DFT results

We ran rev-vdW-DF2 on the reaction TiCpCl3(g) + 7/2 SiH3CH3(g) → TiSi2(s) + 3/2 SiCl2(g) + 17/4 C2H2(g) + 35/4 H2(g) (remark: this method missed its lab check, putting depositions too far uphill) and found that its electronic energy of reaction is 14.77 eV, its Gibbs free energy of reaction at 200 °C and 1 bar partial pressure of each gas is 7.35 eV, its Gibbs free energy of reaction at 300 °C and 1 bar partial pressure of each gas is 6.07 eV and its Gibbs free energy of reaction at 400 °C and 1 bar partial pressure of each gas is 4.76 eV.
We ran RPBE//rev-vdW-DF2 on the reaction CoH(PF3)4(g) + 2 SiHCl3(g) + 3/2 H2(g) → CoSi2(s) + 4 PF3(g) + 6 HCl(g) (remark: this method missed its lab check, putting depositions too far uphill) and found that its electronic energy of reaction is 4.46 eV, its Gibbs free energy of reaction at 200 °C and 1 bar partial pressure of each gas is 0.23 eV, its Gibbs free energy of reaction at 300 °C and 1 bar partial pressure of each gas is -0.59 eV and its Gibbs free energy of reaction at 400 °C and 1 bar partial pressure of each gas is -1.39 eV.
When the reaction Ni(acac)2(g) + CH3OH(g) → Ni(s) + 2 Hacac(g) + HCHO(g) (Hacac: acetylacetone (enol), acac: acetylacetonate) is calculated with rev-vdW-DF2 (remark: this method missed its lab check, putting depositions too far uphill), the electronic energy of reaction is 0.61 eV, the Gibbs free energy of reaction at 200 °C and 1 bar partial pressure of each gas is -0.41 eV, the Gibbs free energy of reaction at 300 °C and 1 bar partial pressure of each gas is -0.58 eV and the Gibbs free energy of reaction at 400 °C and 1 bar partial pressure of each gas is -0.76 eV.
We ran RPBE//rev-vdW-DF2 on the reaction MoOCl4(g) + 4/3 NH3(g) → Mo(s) + 1/6 N2(g) + NO(g) + 4 HCl(g) (remark: this method missed its lab check, putting depositions too far uphill) and found that its electronic energy of reaction is 5.04 eV, its Gibbs free energy of reaction at 200 °C and 1 bar partial pressure of each gas is 2.79 eV, its Gibbs free energy of reaction at 300 °C and 1 bar partial pressure of each gas is 2.41 eV and its Gibbs free energy of reaction at 400 °C and 1 bar partial pressure of each gas is 2.02 eV.